Computed values

crystal & symmetry & method & result \\
\hline
LiCuS & Fddd & HSE06 & theoretical minimum direct band gap 2.66 eV; calculated density 3.35 g cm⁻³; ΔE vs. competing phases 0 meV per atom \\
Cs2MnPdCl6 & P4/mmm & r2SCAN+U+rVV10 & ΔHf -1.67 eV/atom \\